Simulation summary

* Langmuir–Hinshelwood step NH₃* + O* → NH₂* + OH* on the (0001) surface of Ru precovered with 11.8 O per nm², 1.02 nm² cell: harmonic transition-state theory on rev-vdW-DF2 (remark: this method missed its lab check on clean surfaces' barriers) log₁₀(k1/s⁻¹), forward step, per site with θ = 1 for each adsorbed reactant, T = 200 °C -6.3, log₁₀(k1/s⁻¹), forward step, per site with θ = 1 for each adsorbed reactant, T = 300 °C -3.0, log₁₀(k1/s⁻¹), forward step, per site with θ = 1 for each adsorbed reactant, T = 400 °C -0.7, log10 kb (s⁻¹ per site, unit coverages) at 300 °C 5.2
* Mo(321): cyclo[CCHCH(O)CHCH]* → cyclo[CCCH(O)CHCH]* + H*: harmonic transition-state theory on r2SCAN+rVV10//rev-vdW-DF2 (remark: the same calculation in rev-vdW-DF2 missed its lab check on barriers) log10 of the forward rate coefficient in s⁻¹ at 200 °C 11.3, log10 of the forward rate coefficient in s⁻¹ at 300 °C 11.7, log10 of the forward rate coefficient in s⁻¹ at 400 °C 12.0, log10 kb (s⁻¹ per site, unit coverages) at 300 °C 2.4
* the reaction CH3CHCHC* → CH2CHCHC* + H* on Al/Sc-terminated Al3Sc(111): harmonic transition-state theory on optB88-vdW//rev-vdW-DF2 (remark: the same calculation in rev-vdW-DF2 missed its lab check on barriers) log10 of the forward rate coefficient in s⁻¹ at 200 °C 4.7, log10 of the forward rate coefficient in s⁻¹ at 300 °C 6.0, log10 of the forward rate coefficient in s⁻¹ at 400 °C 6.9, log10 kb (s⁻¹ per site, unit coverages) at 300 °C 5.0
* the reaction AlCl* + H* → Al* + HCl* on Rh(111): harmonic transition-state theory on RPBE//rev-vdW-DF2 log₁₀(k1/s⁻¹), forward step, per site with θ = 1 for each adsorbed reactant, T = 200 °C -10.6, log₁₀(k1/s⁻¹), forward step, per site with θ = 1 for each adsorbed reactant, T = 300 °C -6.1, log₁₀(k1/s⁻¹), forward step, per site with θ = 1 for each adsorbed reactant, T = 400 °C -2.9, log10 kb (s⁻¹ per site, unit coverages) at 300 °C 13.1
* reaction Ir(C2H4)2(Cp)* → Ir(C2H4)2* + (Cp)* on Ir(111): harmonic transition-state theory on r2SCAN+rVV10//rev-vdW-DF2 (remark: the same calculation in rev-vdW-DF2 missed its lab check on barriers; the path may rise further; only an estimate, as no saddle converged) log10 of the forward rate coefficient in s⁻¹ at 200 °C 7.7, log10 of the forward rate coefficient in s⁻¹ at 300 °C 8.8, log10 of the forward rate coefficient in s⁻¹ at 400 °C 9.5, log10 kb (s⁻¹ per site, unit coverages) at 300 °C -18.5, log10 of the reactive sticking probability at 300 °C 0.0
* elementary step SiBr₃CH₃* → SiBr₂CH₃* + Br* over the silicon-terminated (021) facet of C49-phase TiSi₂ (axis convention a < c < b): harmonic transition-state theory on optB88-vdW//rev-vdW-DF2 (remark: the same calculation in rev-vdW-DF2 missed its lab check on barriers) log10 of the forward rate coefficient in s⁻¹ at 200 °C 7.1, log10 of the forward rate coefficient in s⁻¹ at 300 °C 8.1, log10 of the forward rate coefficient in s⁻¹ at 400 °C 8.7, log10 kb (s⁻¹ per site, unit coverages) at 300 °C -2.3, log10 of the reactive sticking probability at 300 °C -4.3
* the reaction NH2* + O* → NH* + OH* on Si-terminated MnP-type RhSi(011) (axes b < a < c): harmonic transition-state theory on optB88-vdW//rev-vdW-DF2 (remark: the same calculation in rev-vdW-DF2 missed its lab check on barriers) log₁₀(k1/s⁻¹), forward step, per site with θ = 1 for each adsorbed reactant, T = 200 °C 10.3, log₁₀(k1/s⁻¹), forward step, per site with θ = 1 for each adsorbed reactant, T = 300 °C 10.8, log₁₀(k1/s⁻¹), forward step, per site with θ = 1 for each adsorbed reactant, T = 400 °C 11.1, log10 kb (s⁻¹ per site, unit coverages) at 300 °C 13.1
* reaction HCl* → Cl* + H* on Mo/N-terminated β-Mo2N(001): harmonic transition-state theory on RPBE//rev-vdW-DF2 log10 of the forward rate coefficient in s⁻¹ at 200 °C 11.7, log10 of the forward rate coefficient in s⁻¹ at 300 °C 11.7, log10 of the forward rate coefficient in s⁻¹ at 400 °C 11.7, log10 kb (s⁻¹ per site, unit coverages) at 300 °C -3.3, log10 of the reactive sticking probability at 300 °C -3.0
* dissociation step SiH₂OH(a) → SiH₂(a) + OH(a) on the Si-terminated (101̄1) slab of hexagonal MoSi₂: harmonic transition-state theory on r2SCAN+rVV10//rev-vdW-DF2 (remark: the same calculation in rev-vdW-DF2 missed its lab check on barriers; the surface itself rearranges) log10 of the forward rate coefficient in s⁻¹ at 200 °C 10.6, log10 of the forward rate coefficient in s⁻¹ at 300 °C 11.1, log10 of the forward rate coefficient in s⁻¹ at 400 °C 11.5
* surface dissociation step Al(C₂H₅)₃Cl* + * → Al(C₂H₅)₃* + Cl* on Al/Rh-terminated RhAl(110): harmonic transition-state theory on optB88-vdW//rev-vdW-DF2 (remark: the same calculation in rev-vdW-DF2 missed its lab check on barriers; the barrier may be too low, as DFT didn't follow the whole path) log10 of the forward rate coefficient in s⁻¹ at 200 °C 10.4, log10 of the forward rate coefficient in s⁻¹ at 300 °C 10.9, log10 of the forward rate coefficient in s⁻¹ at 400 °C 11.2, log10 kb (s⁻¹ per site, unit coverages) at 300 °C 7.1
* reaction Cu(dmap)* + H* → Cu* + Hdmap* on Al-terminated θ-CuAl2(001), Hdmap: 1-dimethylamino-2-propanol, dmap: 1-dimethylamino-2-propoxide: harmonic transition-state theory on rev-vdW-DF2 (remark: this method missed its lab check on barriers; the saddle is only one stage's, and another may be higher; DFT didn't follow the whole path) log₁₀(k1/s⁻¹), forward step, per site with θ = 1 for each adsorbed reactant, T = 200 °C -4.6, log₁₀(k1/s⁻¹), forward step, per site with θ = 1 for each adsorbed reactant, T = 300 °C -1.4, log₁₀(k1/s⁻¹), forward step, per site with θ = 1 for each adsorbed reactant, T = 400 °C 0.8
* elementary step CHCHC* → CHC* + CH* on CoSi(100) with mixed Co/Si termination: harmonic transition-state theory on r2SCAN+rVV10//rev-vdW-DF2 (remark: the same calculation in rev-vdW-DF2 missed its lab check on barriers; the slab's lower magnetic state isn't used) log10 of the forward rate coefficient in s⁻¹ at 200 °C -5.5, log10 of the forward rate coefficient in s⁻¹ at 300 °C -2.2, log10 of the forward rate coefficient in s⁻¹ at 400 °C 0.2, log10 kb (s⁻¹ per site, unit coverages) at 300 °C 3.1